Within r2SCAN+rVV10 with HSE06 band edges, R-3m CdCN2(11-20) on F-43m YNiBi(110) is found to have a ΔE_v (CdCN2 relative to YNiBi) of -2.17 eV and a ΔE_c (CdCN2 relative to YNiBi) of 1.21 eV.

a film of R-3m La2GeI2(0001) on P6_3mc ZnS(0001)B [4H polytype], coincidence cell 2 was studied in r2SCAN+rVV10 with HSE06 band edges, where its ΔE_v (La2GeI2 relative to ZnS) equals 2.25 eV and its ΔE_c (La2GeI2 relative to ZnS) equals -0.552 eV.

a film of F-43m YPtSb(110) on F-43m AlP(110) was studied in r2SCAN+rVV10 with HSE06 band edges, where its ΔE_v (YPtSb relative to AlP) equals 1.24 eV and its ΔE_c (YPtSb relative to AlP) equals -0.379 eV.

R-3m GeSb2Te4(0001) on Fm-3m K2PdCl6(111) was studied in r2SCAN+rVV10 with HSE06 band edges, where its ΔE_v (GeSb2Te4 relative to K2PdCl6) equals 2.17 eV and its ΔE_c (GeSb2Te4 relative to K2PdCl6) equals 0.256 eV.

Within r2SCAN+rVV10 with HSE06 band edges, a film of Im-3 IrP3(100) on Fd-3m Si(100) is found to have a ΔE_v (IrP3 relative to Si) of 0.801 eV and a ΔE_c (IrP3 relative to Si) of 0.381 eV.

Within r2SCAN+rVV10 with HSE06 band edges, a film of R-3m Ca2AsI(10-14) on P-4m2 CdZnTe2(100) [zincblende (110)], coincidence cell 2 is found to have a ΔE_v (Ca2AsI relative to CdZnTe2) of 0.122 eV and a ΔE_c (Ca2AsI relative to CdZnTe2) of 0.697 eV.

a film of Ima2 Sr2In2O5(100) on Pnma Mg2SiO4(101) was studied in r2SCAN+rVV10 with HSE06 band edges, where its ΔE_v (Sr2In2O5 relative to Mg2SiO4) equals 1.74 eV and its ΔE_c (Sr2In2O5 relative to Mg2SiO4) equals -2.74 eV.

Imma Zn2SnO4(010) [spinel (110)] on F-43m InAs(110) was studied in r2SCAN+rVV10 with HSE06 band edges, where its ΔE_v (Zn2SnO4 relative to InAs) equals -2.00 eV and its ΔE_c (Zn2SnO4 relative to InAs) equals 0.522 eV.

Within r2SCAN+rVV10 with HSE06 band edges, a film of P6_322 BaAl2O4(0001) on P6_3mc AlN(10-10) is found to have a ΔE_v (BaAl2O4 relative to AlN) of -1.08 eV and a ΔE_c (BaAl2O4 relative to AlN) of -1.09 eV.

R-3m RbTmO2(10-14) on Pnma LaScO3(111), fit 2 was studied in r2SCAN+rVV10 with HSE06 band edges (remark: 4f levels left out), where its ΔE_v (RbTmO2 relative to LaScO3) equals 0.384 eV and its ΔE_c (RbTmO2 relative to LaScO3) equals -0.339 eV.

a film of P4/nmm ThOSe(001) on F-43m GaAs(100) was studied in r2SCAN+rVV10 with HSE06 band edges, where its ΔE_v (ThOSe relative to GaAs) equals -1.39 eV and its ΔE_c (ThOSe relative to GaAs) equals -1.38 eV.

P4/nmm TmOI(001) on Pnma SrTa2O6(001) was studied in r2SCAN+rVV10 with HSE06 band edges (remark: 4f levels left out), where its ΔE_v (TmOI relative to SrTa2O6) equals 1.24 eV and its ΔE_c (TmOI relative to SrTa2O6) equals 0.449 eV.

Within r2SCAN+rVV10 with HSE06 band edges, a film of F-43m GaSb(110) on Fm-3m Mg2Sn(111) is found to have a ΔE_v (GaSb relative to Mg2Sn) of -0.0700 eV and a ΔE_c (GaSb relative to Mg2Sn) of 0.503 eV.

R3m MoS2(0001) on Fdd2 PdF4(100) was studied in r2SCAN+rVV10 with HSE06 band edges, where its ΔE_v (MoS2 relative to PdF4) equals 1.94 eV and its ΔE_c (MoS2 relative to PdF4) equals 0.400 eV.

a film of I4_1/amd NbBO4(110) on P2/c ScNbO4(010) was studied in r2SCAN+rVV10 with HSE06 band edges, where its ΔE_v (NbBO4 relative to ScNbO4) equals 0.242 eV and its ΔE_c (NbBO4 relative to ScNbO4) equals -0.591 eV.

a film of Pnna GeAsSe(001) on P6_3mc ZnO(10-10) was studied in r2SCAN+rVV10 with HSE06 band edges, where its ΔE_v (GeAsSe relative to ZnO) equals 0.463 eV and its ΔE_c (GeAsSe relative to ZnO) equals 0.219 eV.